When a surface Rh atom (bonded to 9 Rh, and to Si of the adsorbate; 0.1 Å above the adsorbate-free surface's top heavy atom) beside reacted SiHCl3 (split into Cl2Si (on Rh), H (on Rh) and Cl (on Rh)) on clean (111) surface of rhodium (adsorption density 1.01 nm⁻²) is calculated with r2SCAN+rVV10 (remark: other products may be lower), the shortest bond length Rh-Rh is 2.65 Å, the longest bond length Rh-Rh is 2.76 Å and the bond length Rh-Si (to the adsorbate) is 2.26 Å.